Computed values

Task: estimate the r2SCAN+rVV10 result for a free-standing (110) film of 4 cation layers cut from rutile (P42/mnm) GeO2 (2×1 cell, with 1 × (O replaced by 2 F) on each face per 36 Å² cell) (remark: not checked against measurements).
Answer: interlayer separation Δz between cation planes 1 and 2 (plane 1 at the surface, two-face average) 3.137 Å and interlayer separation Δz between cation planes 2 and 3 (plane 1 at the surface, two-face average) 3.118 Å

Q: What does r2SCAN+rVV10 give for an unsupported (111) nanosheet comprising 5 cationic layers of c-ZrO2 (Fm-3m) (each face with 2 O exchanged for NH per 45 Å²) (remark: not checked against measurements; the film left that phase as it relaxed, and what it became depends on the search)?
A: The interlayer separation Δz between cation planes 1 and 2 (plane 1 at the surface, two-face average) is 2.943 Å and the interlayer separation Δz between cation planes 2 and 3 (plane 1 at the surface, two-face average) is 2.982 Å.